| compound | symmetry | system | theory | remark | result |
|---|---|---|---|---|---|
| Pt7 Ti1 | I4/mmm, tetragonal | - | SG4 | - | near-Fermi-level density of states (DOS, window half-width ≈ 0.2 eV) 0.897 states/eV per atom |
| PdAg4Sn | C2/m | (010) surface, 8.5 Å film | HSE06 hybrid DFT | doubtful: it includes the strain energy of another functional's geometry | surface formation energy 0.8 J/m^2 |
| Ba3 Cl1 In1 Se4 | I4/mcm, tetragonal | neutral V_Ba (9-fold site), 36-atom cell | DFT-LDA | doubtful: the moment doesn't fit the electron count, so bands are partly filled on this k-mesh | net μ_spin per cell 0.740 μ_B; highest spin moment of any atom 0.046 μ_B |
| B2 Ta2 W1 | - | film, in (100) orientation,, about 12 Å thick (on the ordered crystal's own axes), with Ti for the outermost Ta | PBEsol+DMFT | - | highest long-lived on-site d-electron moment in the paramagnetic (PM) phase 0.121 μ_B; largest instantaneous d-electron local moment 1.549 μ_B; mass enhancement m*/m 1.036 |
| La1 P1 Rh1 | P6₃/mmc, hexagonal | (112̄0) facet, 4.1 Å film | r2SCAN meta-GGA | - | mean nearest-neighbor separation 2.485 Å; slab thickness between the outermost nuclei 2.116 Å; shortest nearest-neighbor distance 2.264 Å |
| Ca3 Cu1 Rh1 | Pmmn, orthorhombic | - | HISS | - | computed electronic band gap 0.0 eV |
| Cr2 Sb1 Te6 | P3̄1m, trigonal | - | MACE-MPA-0 (machine-learned potential) | not the ground state | formation energy -0.2 eV/atom |
| Mg4CuIn | C2/c | Li substituting for Mg (13-fold site), 1 in 16 | HISS | - | near-Fermi-level density of states (DOS, window half-width ≈ 0.4 eV) 0.290 states/eV per atom |